DFT results

## hexagonal GeN3Ti4 (P63/mmc), C at the N position (C_N) (site 1 of 2), 16.7% C substitution
hybrid DFT (HSE06) results
DOS near EF (about ±0.4 eV): 0.314 states/eV per atom

## HfSc2Pt2Ag3 (Amm2)
MACE-MPA-0 (machine-learned potential) results
formation energy per atom: -0.7 eV per atom

## rhombohedral La3MoO6 (R-3), neutral H at an interstitial site (H_i), supercell size: 40 atoms
DFT (r2SCAN) results
remark: not the ground state
theoretical widest band gap in the vicinity of the Fermi level: 1.371 eV
theoretical ε(lowest unoccupied) − ε(highest occupied): 1.371 eV

## rhombohedral B2MnO6Sr (R-3), neutral Mn on the Sr site (Mn_Sr), 40-atom cell, chemical potentials of the pure elements
hybrid DFT (HSE06) results
energy of formation: 3.9 eV